Simulation summary

crystal & space group & method & result \\
\hline
CmSi3N5 & P212121 & r²SCAN & electron density-of-states effective mass 22 m0; effective density of states in the conduction band at room temperature 2.6e+21 cm^-3; splitting between the lowest CB and the next like-spin CB 0.00 eV; effective mass of a hole (m*$_{h}$) 3.4 m0; density-of-states mass m$_{d}$* for holes 3.4 m0; N$_{V}$ (300 K) 1.6e+20 cm^-3 \\
triclinic La$_{2}$As$_{4}$O$_{9}$ & #2 & r²SCAN & electron density-of-states effective mass 3.5 m0; effective density of states in the conduction band at room temperature 1.6e+20 cm^-3; energy difference between the first and second conduction bands 0.11 eV; effective mass of a hole (m*$_{h}$) 2.5 m0; density-of-states mass m$_{d}$* for holes 5.1 m0; N$_{V}$ (300 K) 2.9e+20 cm^-3 \\